Computed values

HLE17 predicts that the point defect Zr_Sc (site 2 of 2) in LaYSc₆ (P6̄m2) (8.33% Zr-doped) has a density of states within about 0.4 eV of the Fermi level of 1.904 states/eV per atom.
r2SCAN gives InGaS₂ (P2₁/m) a calculated band gap of 1.18 eV.
vdW-DF-cx predicts that the point defect Ga_Mg (6-fold site) in Mg₂SiO₄ (magnesium orthosilicate) (Cmc2₁) (1/12 substitution) has a net spin moment of the cell of 0.959 μB and a largest spin moment on one atom of 0.413 μB.
PBEsol gives MnCoFe6Pd2Ni2 (Pm) (remark: doubtful) a formation energy of 0.04 eV per atom.
r2SCAN predicts that Bi substituting for Te (site 2 of 2) in Pt3SSe3Te2 (Cm) (1 in 12) has a density of states within about 0.4 eV of the Fermi level of 0.209 states/eV per atom.
HSE06 gives a (1 0 1)-oriented surface of BaInAlTe₄ (P4/nbm) (8.1 Å thin film) a calculated smallest direct gap of 2.075 eV.
r2SCAN gives ZrTa2N (P4/nmm) a lattice constant a of 3.321 Å, a lattice constant c of 11.17 Å, a density of 12.60 g/cm³, a mean distance to the nearest neighbour of 2.306 Å and a mean distance from Ta to its nearest neighbour of 2.453 Å.
HSE06 gives a (112̄0)-oriented surface of VHf₂TaC₄ (R3̄m) (7.9 Å thin film) a work function of 3.71 eV.
r2SCAN predicts that Sn₂SbTe₄ (Fdd2) has a calculated band gap of 0.00 eV.
DD-PBE0 gives the neutral point defect v_Se (next to 2 Cd and 2 Mg) in MgCd₂Se₃ (Imm2) (30 atoms/cell) a calculated widest gap near the Fermi level of 2.504 eV and a calculated gap between filled and empty levels of 2.504 eV.
r2SCAN+D3(BJ) predicts that a (0 0 1)-oriented surface of GaAl₂PAs₂ (Immm) (17.0 Å thin film) has a density of states within about 0.2 eV of the Fermi level of 0.326 states/eV per atom.
MVS gives the neutral point defect v_Sr (11-fold site) in Sr₆ZnBi₂ (P31m) (27 atoms/cell) (remark: doubtful: the average over energy may be far from the value at the Fermi level itself, and can even change the other way) a density of states within about 0.4 eV of the Fermi level of 0.241 states/eV per atom.